In the lab, WSe2 (2H, P63/mmc) shows a refractive index of 4.35 (single crystal, in the basal plane, 298 K, long-wavelength limit, interference fringes). In the lab, WSe2 (P63/mmc) shows a refractive index of 4.5 (at 589 nm, only one index listed). We ran r2SCAN shifted to the HSE06 gap + spin-orbit coupling on 3R-WSe2 (space group R3m) and found that its refractive index for 589 nm light polarised normal to the c axis is 4.45 and its RI at 589 nm (along c) is 3.24.
We ran r2SCAN+rVV10 shifted to the HSE06 gap on monoclinic HoErNCl₃ (space group #12) and found that its principal refractive index at 589 nm (25° from a) is 2.01, its RI at 589 nm (along b) is 2.05 and its principal index of refraction at λ = 589 nm with vibration direction 55° from c is 2.07.
We ran r2SCAN shifted to the HSE06 gap on BiCuPdS3 (space group P212121) and found that its refractive index along the a axis at 589 nm is 4.08, its RI at 589 nm (along b) is 4.95 and its RI at 589 nm (along c) is 5.19.
We ran r2SCAN+rVV10 shifted to the HSE06 gap on monoclinic PdC₁₀N₂H₁₀I₂ (space group #12) and found that its principal refractive index at 589 nm (37° from a) is 1.93, its RI at 589 nm (along b) is 2.05 and its principal index of refraction at λ = 589 nm with vibration direction 41° from c is 2.24.
We ran r2SCAN shifted to the HSE06 gap + spin-orbit coupling on rhombohedral Tl₂PbP₂O₇ (space group #155) and found that its refractive index for 589 nm light polarised normal to the c axis is 2.05 and its RI at 589 nm (along c) is 1.95.
We ran r2SCAN+rVV10 shifted to the HSE06 gap on triclinic CdSb₆S₈I₄ (space group #2) and found that its principal refractive index at 589 nm (51° from a) is 2.98, its principal refractive index at 589 nm (49° from a) is 3.40 and its principal index of refraction at λ = 589 nm with vibration direction 38° from c is 3.61.
We ran r2SCAN shifted to the HSE06 gap on monoclinic CdSbS₂Br (space group #12) and found that its principal index of refraction at λ = 589 nm with vibration direction 33° from c is 2.67, its principal refractive index at 589 nm (35° from a) is 3.09 and its RI at 589 nm (along b) is 3.21.
We ran r2SCAN shifted to the HSE06 gap on monoclinic Y₄MnS₇ (space group #8) and found that its refractive index at 589 nm normal to the ab plane is 2.64, its principal refractive index at 589 nm (4° from a) is 2.68 and its 589 nm refractive index along an indicatrix axis inclined at 4° to b is 2.71.
We ran r2SCAN+U shifted to the HSE06 gap on triclinic SrFe(SeO₄)₂ (space group #2) and found that its refractive index (589 nm, nearly ⊥ ab plane) is 1.83, its 589 nm refractive index along an indicatrix axis inclined at 20° to b is 1.88 and its principal refractive index at 589 nm (48° from a) is 1.89.
When trigonal NaScPuBr₆ (space group #163) is calculated with r2SCAN+rVV10 shifted to the HSE06 gap, the refractive index for 589 nm light polarised normal to the c axis is 1.47 and the RI at 589 nm (along c) is 1.93.
When monoclinic Mn₂Si(P₂O₇)₂ (space group #15) is calculated with r2SCAN+U shifted to the HSE06 gap, the principal index of refraction at λ = 589 nm with vibration direction 18° from c is 1.60, the principal refractive index at 589 nm (32° from a) is 1.61 and the RI at 589 nm (along b) is 1.63.
When monoclinic Cs₂CaCd₂Se₄ (space group #12) is calculated with r2SCAN+rVV10 shifted to the HSE06 gap, the principal index of refraction at λ = 589 nm with vibration direction 3° from c is 2.32, the RI at 589 nm (along b) is 2.36 and the refractive index at 589 nm nearly parallel to a* is 2.40.
When orthorhombic Cs₂LiTiSb₂ (space group #72) is calculated with r2SCAN+rVV10 shifted to the HSE06 gap, the refractive index along the a axis at 589 nm is 3.14, the RI at 589 nm (along b) is 2.91 and the RI at 589 nm (along c) is 4.04.
When Pb4I3Br5 (space group P3m1) is calculated with r2SCAN shifted to the HSE06 gap + spin-orbit coupling, the refractive index for 589 nm light polarised normal to the c axis is 2.66 and the RI at 589 nm (along c) is 2.50.
We ran r2SCAN+rVV10 shifted to the HSE06 gap on tetragonal Cs₂GeI₂Br₂ (space group #139) and found that its refractive index for 589 nm light polarised normal to the c axis is 2.48 and its RI at 589 nm (along c) is 2.28.
We ran r2SCAN+rVV10 shifted to the HSE06 gap on monoclinic C₈H₁₆HgN₆S₂ (space group #15) and found that its RI at 589 nm (along b) is 1.68, its refractive index at 589 nm normal to the ab plane is 1.75 and its refractive index along the a axis at 589 nm is 1.87.